Simulation summary

- BaIn6Al2 (P4/mmm): DFT (PBEsol) DOS within ~0.4 eV of E$_{F}$ 0.516 states/eV per atom, maximum phonon frequency at Γ (simulation cell) 307.6 cm^-1
- Pd6Ge2Sb (P31m): BEEF-vdW DOS within ~0.4 eV of E$_{F}$ 0.239 states/eV per atom
- ordered In$_{0.5}$Al$_{0.5}$N (No. 8): HSE06 hybrid DFT calculated largest gap near E$_{F}$ 2.453 eV, calculated gap between the highest occupied and lowest unoccupied levels 2.453 eV [lab value: In0.5Al0.5N (alloy, wurtzite, P63mc): optical gap 2.56 eV (film, sputtered on sapphire, degenerate n-type 10^20-10^21 cm-3, Burstein-Moss shifted)]
- reidite (ZrSiO$_{4}$), Co$_{Si}$ defect, 1 in 4: GW (G₀W₀@r²SCAN) (remark: doubtful) calculated largest gap near E$_{F}$ 2.042 eV [lab value: undoped ZrSiO4 (phase not stated): band gap 6.5 eV (approximate)]
- Ti2Pd2Au2InAl (P-4m2): r2SCAN meta-GGA unit-cell parameter a 4.415 Å, c 6.749 Å
- Ta (Im-3m), (001) surface, 14.8 Å film: r2SCAN meta-GGA DOS within ~0.2 eV of E$_{F}$ 0.945 states/eV per atom
- ordered Ta$_{0.5}$Nb$_{0.5}$W (No. 225), V$_{Ta}$ (q = 0) defect, 32-atom cell: DFT (PBEsol) DOS within ~0.4 eV of E$_{F}$ 0.730 states/eV per atom
- NiSeS5F2 (P1): rev-vdW-DF2 (remark: doubtful) unit-cell parameter a 4.058 Å
- double perovskite Sr$_{2}$LuNbO$_{6}$, V$_{Lu}$ (q = 0) defect, 40-atom cell: DFT (PBEsol) net spin magnetic moment per cell 3 Bohr magnetons, largest local spin magnetic moment μ$_{spin}$ 0.238 Bohr magnetons
- Be1 Cd3 Se3 Te1 (No. 160): DFT (PBEsol) CBM effective mass 0.10 m_0
- As1 Mn1 Rh1 (No. 186), (11$\bar{2}$0)-oriented surface, 4.0 Å film: HSE06 hybrid DFT net magnetic moment μ 1.49 μB/atom
- B1 Pd2 (No. 58), Li$_{Pd}$ defect, 1 in 16: DFT (PBEsol) DOS within ~0.4 eV of E$_{F}$ 0.261 states/eV per atom
- Ga6 Sc1 Y2 (No. 162), Ga$_{Sc}$ (q = 0) defect, 54-atom cell, from the pure elements: r2SCAN meta-GGA (remark: doubtful: it includes the strain energy of another functional's geometry) formation enthalpy 3.04 eV
- Co3 Ru1 (No. 187), (11$\bar{2}$0)-oriented surface, 5.1 Å film: optPBE-vdW DOS within ~0.2 eV of E$_{F}$ 1.401 states/eV per atom, spin polarisation near the Fermi level -29.93 %, largest local spin magnetic moment μ$_{spin}$ 1.816 Bohr magnetons
- Br2 Cd1, Tl$_{Cd}$ defect in a sheet, 1 in 12: PBEsol+D3(BJ) net spin magnetic moment per cell 1 Bohr magnetons, largest local spin magnetic moment μ$_{spin}$ 0.278 Bohr magnetons
- La1 O3 V1, slab cut parallel to the (100) plane, about 8 Å thick, with Se for the outermost O: HSEsol net magnetic moment μ 0.40 μB/atom
- Cl6 Cu2 Te1 (No. 148), two-dimensional crystal, 1 layer: HSE06+D3 calculated direct gap E$_{g}$,dir 2.993 eV
- Ga3 La2 Pd1 Zn4 (No. 115), Pd$_{Zn}$ (q = 0) defect (site 3 of 3), 30-atom cell, from the pure elements: r2SCAN meta-GGA formation enthalpy -0.34 eV
- Mg5 Sb1 (No. 65), (100)-oriented surface, 8.9 Å film: BEEF-vdW (remark: doubtful: the k-mesh, or the interpolation on it, may be too coarse) DOS within ~0.2 eV of E$_{F}$ 0.431 states/eV per atom
- Ni2 Pd1 Sc1 (No. 123), V$_{Ni}$ (q = 0) defect, 32-atom cell: r2SCAN meta-GGA DOS within ~0.4 eV of E$_{F}$ 0.652 states/eV per atom, spin polarisation near the Fermi level -51.14 %, largest local spin magnetic moment μ$_{spin}$ 0.468 Bohr magnetons
- Y2Pt2Pd4B (I4/mmm), neutral H interstitial, 36-atom cell: rev-vdW-DF2 DOS within ~0.4 eV of E$_{F}$ 0.383 states/eV per atom
- YGaI (P-3m1), sheet, 2 layers: rSCAN vacuum work function 4.23 eV
- As1 Np1 S1 (No. 129), (100)-oriented surface, 5.7 Å film: DFT-LDA net magnetic moment μ 1.11 μB/atom
- Cu2 Pt3 (No. 83): MACE-MPA-0 (machine-learned potential) ΔH$_{f}$ -0.11 eV atom⁻¹